Computed values

Within vdW-DF-cx, Te6 Tl1 Y2 in I4/mmm, #139 is found to have a magnetic moment per atom of 0.0 Bohr magnetons per atom.